With HSE06@PBE, we obtain for monoclinic La2O3 (space group C2/m, no. 12) (under -2.4% of biaxial strain in the (10-10) plane) a calculated widest band gap in the vicinity of the Fermi level of 5.368 eV and a calculated ε(lowest unoccupied) − ε(highest occupied) of 5.368 eV. In the lab, unstrained La2O3 (P-3m1) shows a band gap of 6.0 eV (indirect, approximate).
Calculations on a nitrogen atom occupying an oxygen lattice site (N_{O}) in rutile-type SiO2 (under -3.6% of biaxial strain in the (001) plane, 1 in 16) with DFT-LDA yield a total spin moment ms of the cell of 1 μB and a largest on-site spin moment of 0.283 μB.
With DFT (PBEsol), we obtain for a platinum atom occupying a palladium lattice site (Pt_{Pd}) in rhombohedral AuPd (space group R-3m, no. 166) (under +1% of biaxial strain in the (0001) plane ({111} on the underlying cubic axes), 1 in 16) a substitutional energy of 0.2 eV.
Calculations on a sheet of Cr2Cl3Br3 (space group R3) (2 layers) with MS2 yield a largest on-site spin moment of 2.898 μB.
With DFT-LDA, we obtain for a (111)-oriented surface of diamond (C) (14.4 Å film, hydrogen-capped) an ionisation energy of 3.7 eV.
With DFT (PBEsol), we obtain for Sb substituting for Si in Si2CO6 (space group C2) (25% Sb) a total spin moment ms of the cell of 1 μB and a largest on-site spin moment of 0.164 μB.
With PBE0@PBE, we obtain for orthorhombic ordered Mg0.25Cd0.75O (space group Amm2, no. 38) a calculated lowest direct bandgap of 2.349 eV.
Calculations on the (010) surface of Y2Mn2AlSb (space group Amm2) (7.9 Å film) with DFT (PBEsol) yield a surface formation energy of 1.2 J/m².
Calculations on rhombohedral PbSiGe2 (space group R3m, no. 160) with DFT (PBE) yield a DOS near EF (about ±0.2 eV) of 0.136 states/eV per atom.
With DFT-LDA, we obtain for a sheet of hexagonal BN (space group P-6m2, no. 187) (4 layers) a cleavage energy Ecl of 0.2 J/m².
Calculations on the (001) surface of CuAuSn (space group I4/mmm) (12.8 Å film) with DFT (PBEsol) yield a mean nearest-neighbor separation of 2.714 angstrom, a film thickness measured between the outermost atomic centers of 10.46 angstrom and a minimum interatomic distance of 2.657 angstrom.
Calculations on C substituting for N (site 7 of 8) in SnGe3Si2N8 (space group Pm) (1 in 16) with HSE06@PBE yield a calculated ε(lowest unoccupied) − ε(highest occupied) of 1.886 eV, a total spin moment ms of the cell of 1 μB and a largest on-site spin moment of 0.237 μB.
Calculations on a neutral Ni vacancy in Ni3RuSi8 (space group Pm-3m) (24-atom cell) with DFT (PBE) yield a mean radial shift ⟨Δr⟩ of the defect's first neighbours (negative if inward) of -0.006 angstrom and a largest host-atom relaxation distance of 0.339 angstrom.
With DFT (r2SCAN), we obtain for a (001) film of VB (about 9 Å thick) a DOS near EF (about ±0.2 eV) of 0.405 states/eV per atom.
Calculations on a gallium atom occupying a silicon lattice site (Ga_{Si}) in orthorhombic AlY2Si2 (space group Immm, no. 71) (16.7% Ga) with DFT (PBE) yield a DOS near EF (about ±0.4 eV) of 0.514 states/eV per atom.
With DFT (PBE), we obtain for O substituting for N in B2PN (space group P-4m2) (1 in 8) (remark: doubtful) a total spin moment ms of the cell of 0.106 μB and a largest on-site spin moment of 0.014 μB.
With SevenNet-0 (machine-learned potential), we obtain for trigonal Ni3AlBe2 (space group P-3m1, no. 164) an E_form of -0.5 eV per atom.
Calculations on a (010)-oriented surface of monoclinic ordered Ge0.5Si0.5O2 (space group Pc, no. 7) (21.2 Å film) with PET-MAD-S 1.6 (machine-learned potential) yield a surface formation energy of 1.6 J/m².
Calculations on SnSTe (space group Pm) with PBE+D3(BJ) yield an average volume per atom of 26 A^3/atom.
Calculations on a sheet of trigonal TiS2 (space group P-3m1, no. 164) (5 layers) with optB88-vdW yield a DOS near EF (about ±0.2 eV) of 0.113 states/eV per atom.
With revTPSS, we obtain for the (110) surface of MgSnP2 (space group I-42d) (6.3 Å film) (remark: doubtful: it includes the strain energy of another functional's geometry) a surface formation energy of 0.7 J/m².
Calculations on an oxygen atom occupying a fluorine lattice site (O_{F}) in tetragonal ScHF2 (space group P4/mmm, no. 123) (12.5% O) with DFT (PBEsol) (remark: doubtful) yield a total spin moment ms of the cell of 0.200 μB and a largest on-site spin moment of 0.044 μB.
With DFT (r2SCAN), we obtain for Ba substituting for Y in LaYO3 (space group R32) (1 in 6) a total spin moment ms of the cell of 1 μB and a largest on-site spin moment of 0.144 μB.
Calculations on a sheet of monoclinic ordered W0.5Mo0.5Te2 (space group Cm, no. 8) (1 layer) with r2SCAN+rVV10 yield a CBM depth below vacuum of 3.8 eV.